tetragonal MgIn$_{2}$Bi in P4/mmm was studied in r2SCAN+rVV10, with independent particles, where its film's extinction coefficient k at 193 nm equals 1.89 and its film's refractive index n at 193 nm equals 0.23.

Within r²SCAN, MgCd2Te3 in Cc (gap: G0W0, wavelength: 248, thickness: 500) is found to have a computed Kane energy of the transition across the least direct gap of 11.62 eV.

Within r²SCAN, rhombohedral TbCuO$_{2}$ in R-3m is found to have a shear modulus of 35 GPa and a Young's modulus of 97 GPa.

Within r²SCAN, tetragonal TbZrPt$_{6}$ in P4/mmm is found to have a bulk modulus of 211 GPa.

Within r2SCAN+rVV10, trigonal CaSb$_{4}$Te$_{7}$ in P-3m1 is found to have a formation energy of -0.41 eV per atom.

Within the Boltzmann equation for a metal (on r2SCAN's electron-phonon coupling, with PBEsol's spin-orbit correction), tetragonal ZrTa$_{2}$N in P4/nmm is found to have a mean free path of electrons at 300 K in r2SCAN, with any correction for spin-orbit coupling of 3.6 nm, a phonon-limited resistivity at 300 K in r2SCAN, with any correction for spin-orbit coupling of 38.31 μΩ cm, a resistivity at 300 K of a square wire 8 nm wide in r2SCAN, with any correction for spin-orbit coupling of 47.7 μΩ cm, a Drude lifetime of the electrons at 300 K in r2SCAN, with any correction for spin-orbit coupling of 7.2 fs, a ratio of the highest to the lowest resistivity by direction in r2SCAN, with any correction for spin-orbit coupling of 1.53 and a phonon-limited resistivity at 300 K along the best direction in r2SCAN, with any correction for spin-orbit coupling of 33.88 μΩ cm.

Ba3Lu4O9 in R3 was studied in r²SCAN, where its electronic permittivity equals 4.01, its lowest optical vibration at Γ equals 34 cm⁻¹ and its highest vibration at Γ, with the longitudinal shift equals 685 cm⁻¹.

monoclinic Na$_{2}$Ni$_{3}$O$_{6}$ in C2/m was studied in r2SCAN+U, where its formation energy equals -1.23 eV per atom.

Within r²SCAN, a (1 1 1) slab of orthorhombic Ni$_{3}$RhZn$_{4}$ in Pmmm (spin-restricted) is found to have a work function of 4.65 eV.

Within r²SCAN, a (1 1 4) slab of tetragonal Be$_{2}$GeSiAs$_{4}$ in I-4 (remark: may be polar) is found to have a surface energy of 1.07 J/m².

Within r2SCAN+rVV10, rhombohedral TaBSe in R-3m is found to have a formation energy of -0.88 eV per atom.

hexagonal Mg$_{2}$Pt$_{3}$O$_{8}$ in P6$_{3}$mc was studied in HSE, where its computed band gap equals 2.92 eV.